We ran r²SCAN+U on Co2LaNaO5 [P212121] and found that its ΔHf is -1.99 eV atom⁻¹.

When P4S3 [Pnma] is calculated with r²SCAN+rVV10, the shear modulus of elasticity is 6 GPa and the Young's modulus is 15 GPa.

When the (11-20) surface of YAgZnAs2 [P3m1] (slab: large) is calculated with the study of adsorption in HSE06+D4 (starting from r²SCAN's structures), the E_ads of CO (HSE06+D4) is -0.65 eV.

When KSc12S16 [R-3m] is calculated with r²SCAN+rVV10, the ΔHf is -2.14 eV atom⁻¹.

When the (11-20) surface of Ca4Ga6O12(O2) [R3m] is calculated with DFT-r2SCAN, the surface energy σ is 1.31 J/m2.

We ran DFT-r2SCAN on AlSc2YO6 [Cmc21] and found that its shear modulus of elasticity is 67 GPa and its Young's modulus is 177 GPa.

We ran DFT-r2SCAN on RhPt [R-3m] and found that its bulk modulus is 278 GPa.

We ran r²SCAN+rVV10 on Y4Ge3 [I-43d] and found that its volumetric mass density is 5.56 g/cm3, its energy relative to competing phases is -31 meV atom⁻¹, its E_coh is 5.25 eV atom⁻¹ and its N(EF) is 0.06 per eV per atom.

When ZrYGe2 [Cmcm] is calculated with r²SCAN+rVV10, the shear modulus of elasticity is 68 GPa and the Young's modulus is 166 GPa.

We ran DFT-r2SCAN on Ag2Te3O8 [P212121] and found that its ΔHf is -0.82 eV atom⁻¹.

When Cr4Nb9S16 [C2] is calculated with DFT-r2SCAN, the shear modulus of elasticity is 58 GPa and the Young's modulus is 145 GPa.

When Mg2SnP2Te [I-4m2] is calculated with r²SCAN+rVV10, the bulk modulus is 55 GPa.

When Mg5Rb6Br2Cl14 [I4mm] is calculated with DD-RSH-CAM with spin-orbit coupling, the computed electronic band gap is 6.95 eV.

When RuSi [I4/mmm] is calculated with DFT-r2SCAN, the volume per atom is 13.3 A^3/atom.

When Ta2Hf3Si3N [P63/mcm] is calculated with DFT-r2SCAN, the shear modulus of elasticity is 135 GPa and the Young's modulus is 332 GPa.

When CuGa3Se5 [C222] is calculated with r²SCAN+rVV10, the volume per atom is 23.2 A^3/atom.

When GdAl23Si6O48 [Pm] is calculated with DFT-r2SCAN, the shear modulus of elasticity is 112 GPa and the Young's modulus is 283 GPa.

When HfNbO4 [I-4m2] is calculated with DFT-r2SCAN, the volume per atom is 13.8 A^3/atom.

We ran r²SCAN+rVV10 on the (0001) AsS3 surface [R-3c] and found that its surface energy σ is 0.09 J/m2.

When the (010) GaInPtYb surface [Cmc21] is calculated with DFT-r2SCAN (remark: on (010), next to Ga, In and Yb), the DFT-r2SCAN energy of side-by-side H2 dissociation products is -0.42 eV.

We ran r²SCAN+rVV10 on Ga2InRbF8 [Pmmn] and found that its ΔHf is -2.83 eV atom⁻¹.

We ran DFT-r2SCAN on the (0001) surface of CoGe [P-62m] (no spin) and found that its workfunction is 4.91 eV.

We ran DFT-r2SCAN on Cr4C3N [Fmm2] and found that its net magnetization is 0.00 μB/atom.

We ran band alignment in G0W0 (on r²SCAN's bands) on the (11-1) BeSrBa2O4 surface [P21/m] (remark: about 1.3 eV more on a face of like energy; the crystal distorts in a learned potential) and found that its ionisation energy of the most stable surface (G₀W₀) is 3.74 eV and its E_vac − E_CBM (G_0W_0) is -0.50 eV.